First-principles data

CH3CC adsorbed on the Ru(0001) surface precovered with 2.0 × 10^14 CN/cm², surface cell area 1.02 nm² by r²SCAN+rVV10//rev-vdW-DF2 (remark: the same calculation in rev-vdW-DF2 missed its lab check on clean surfaces) -> formation energy (reference species: CH4(g), H2(g)) 2.52 eV, coverage-induced change in adsorption energy from the clean surface (positive if weaker) 0.06 eV